Within DFT (PBEsol), orthorhombic BaAl2O4 in Ama2, orthorhombic is found to have a lowest ω_opt(Γ) (< 0 if imaginary) of 37.72 cm^-1, an average high-frequency dielectric constant of 3.089 and a mean long-wavelength refractive index of 1.758. Experiment gives BaAl2O4 (P63) a refractive index of 1.683 (at 589 nm).